Calculated properties

InGaZnO₄ in the amorphous phase, O atom (neighbours Zn at 1.95 Å (which has 3 O), Zn at 1.98 Å (4 O), In at 2.15 Å (6 O), In at 2.34 Å (6 O); 2.83 Å from the defect) at an O vacancy holding one H (charge 0; as H on metal; the missing O was bonded to 1 In, 1 Ga and 1 Zn; nearest metals In at 1.9 Å, Zn at 2.0 Å, Ga at 2.3 Å, In at 2.8 Å and In at 3.5 Å); r²SCAN (remark: not checked against measurements; a learned potential made the glass; it may ionize in a larger cell; this form is never the stable one in HSE06); isotropic ¹⁷O hyperfine constant a_iso: -51.1 MHz; ¹⁷O HFC tensor principal value of least magnitude: -41.9 MHz; ¹⁷O hyperfine principal value (intermediate in magnitude): -42.1 MHz; principal ¹⁷O hyperfine coupling constant of largest magnitude: -69.2 MHz
amorphous mixed oxide of indium, gallium and zinc in the atomic proportions 2:1:1, O atom (neighbours Ga at 1.86 Å (which has 4 O), Ga at 1.93 Å (5 O), In at 2.20 Å (4 O); 3.37 Å from the defect) at an O vacancy (charge +1; the missing O was bonded to 2 In and 1 Ga; nearest metals In at 2.0 Å, In at 2.1 Å, Ga at 2.8 Å, Zn at 3.7 Å and Ga at 3.8 Å); LAK on r²SCAN geometries (remark: not checked against measurements; a learned potential made the glass; this form is never the stable one in HSE06); isotropic ¹⁷O hyperfine constant a_iso: -42.7 MHz; ¹⁷O HFC tensor principal value of least magnitude: -33.2 MHz; ¹⁷O hyperfine principal value (intermediate in magnitude): -33.5 MHz; principal ¹⁷O hyperfine coupling constant of largest magnitude: -61.3 MHz
amorphous mixed oxide of indium, gallium and zinc in the atomic proportions 2:1:3, O atom (neighbours Zn at 2.03 Å (which has 4 O), In at 2.08 Å (4 O), In at 2.25 Å (4 O), In at 2.31 Å (6 O); 2.71 Å from the defect) at an O vacancy (charge +1; the missing O was bonded to 2 In, 1 Ga and 1 Zn; nearest metals In at 1.9 Å, Zn at 2.2 Å, Ga at 2.3 Å, In at 2.8 Å and Zn at 3.7 Å); r²SCAN (remark: not checked against measurements; a learned potential made the glass; this form is never the stable one in HSE06); isotropic ¹⁷O hyperfine constant a_iso: -63.4 MHz; ¹⁷O HFC tensor principal value of least magnitude: -51.7 MHz; ¹⁷O hyperfine principal value (intermediate in magnitude): -52.2 MHz; principal ¹⁷O hyperfine coupling constant of largest magnitude: -86.3 MHz
amorphous mixed oxide of indium, gallium and zinc in the atomic proportions 1:2:1, O atom (neighbours Ga at 1.81 Å (which has 3 O), Ga at 1.84 Å (4 O); 2.44 Å from the defect) at interstitial H (charge 0; as H on metal; nearest metals Ga at 1.7 Å, Ga at 2.7 Å, In at 2.9 Å, Ga at 3.0 Å and Ga at 3.1 Å); LAK on r²SCAN geometries (remark: a learned potential made the glass; this form is never the stable one in HSE06); isotropic ¹⁷O hyperfine constant a_iso: -25.0 MHz; ¹⁷O HFC tensor principal value of least magnitude: 15.0 MHz; ¹⁷O hyperfine principal value (intermediate in magnitude): 16.0 MHz; principal ¹⁷O hyperfine coupling constant of largest magnitude: -108 MHz
amorphous In-Ga-Zn oxide (In:Ga:Zn = 1:3:2), O atom (neighbours Ga at 1.86 Å (which has 3 O), Ga at 1.88 Å (4 O), Zn at 1.96 Å (4 O); 2.74 Å from the defect) at an O vacancy holding one H (charge 0; as H on metal; the missing O was bonded to 1 Ga and 3 Zn; nearest metals Zn at 1.4 Å, Ga at 1.8 Å, Ga at 3.2 Å, Zn at 3.4 Å and Ga at 3.6 Å); HSE06 on r²SCAN geometries (remark: not checked against measurements; a learned potential made the glass; this form is never the stable one in HSE06); isotropic ¹⁷O hyperfine constant a_iso: -54.1 MHz; ¹⁷O HFC tensor principal value of least magnitude: -43.6 MHz; ¹⁷O hyperfine principal value (intermediate in magnitude): -44.0 MHz; principal ¹⁷O hyperfine coupling constant of largest magnitude: -74.6 MHz
non-crystalline Ga-Zn oxide of metal composition Ga:Zn = 1:5, O atom (neighbours Ga at 1.81 Å (which has 3 O), Zn at 2.00 Å (4 O), Zn at 2.01 Å (4 O), Zn at 2.16 Å (4 O); 2.85 Å from the defect) at an O vacancy (charge +1; the missing O was bonded to 2 Ga and 1 Zn; nearest metals Ga at 1.6 Å, Zn at 1.8 Å, Ga at 2.1 Å, Zn at 3.4 Å and Zn at 3.4 Å); r²SCAN (remark: not checked against measurements; a learned potential made the glass; this form is never the stable one in HSE06); isotropic ¹⁷O hyperfine constant a_iso: -25.3 MHz; ¹⁷O HFC tensor principal value of least magnitude: -12.2 MHz; ¹⁷O hyperfine principal value (intermediate in magnitude): -12.3 MHz; principal ¹⁷O hyperfine coupling constant of largest magnitude: -51.3 MHz
non-crystalline In-Zn oxide of metal composition In:Zn = 1:1, O atom (neighbours Zn at 1.99 Å (which has 4 O), Zn at 2.07 Å (4 O), In at 2.18 Å (6 O), In at 2.26 Å (4 O); 2.71 Å from the defect) at an O vacancy (charge +1; the missing O was bonded to 2 In and 1 Zn; nearest metals In at 2.0 Å, Zn at 2.1 Å, In at 2.2 Å, In at 3.1 Å and In at 3.3 Å); LAK on r²SCAN geometries (remark: not checked against measurements; a learned potential made the glass; it may ionize in a larger cell; this form is never the stable one in HSE06); isotropic ¹⁷O hyperfine constant a_iso: -46.3 MHz; ¹⁷O HFC tensor principal value of least magnitude: -35.2 MHz; ¹⁷O hyperfine principal value (intermediate in magnitude): -35.5 MHz; principal ¹⁷O hyperfine coupling constant of largest magnitude: -68.3 MHz
amorphous In-Zn oxide (In:Zn = 1:3), O atom (neighbours Zn at 1.94 Å (which has 4 O), Zn at 1.97 Å (4 O), Zn at 2.00 Å (4 O), In at 2.21 Å (4 O); 2.72 Å from the defect) at an O vacancy (charge +1; the missing O was bonded to 2 In and 2 Zn; nearest metals In at 1.8 Å, Zn at 2.3 Å, In at 2.6 Å, Zn at 3.2 Å and Zn at 3.3 Å); r²SCAN (remark: not checked against measurements; a learned potential made the glass; it may ionize in a larger cell; this form is never the stable one in HSE06); isotropic ¹⁷O hyperfine constant a_iso: -58.8 MHz; ¹⁷O HFC tensor principal value of least magnitude: -47.8 MHz; ¹⁷O hyperfine principal value (intermediate in magnitude): -48.1 MHz; principal ¹⁷O hyperfine coupling constant of largest magnitude: -80.5 MHz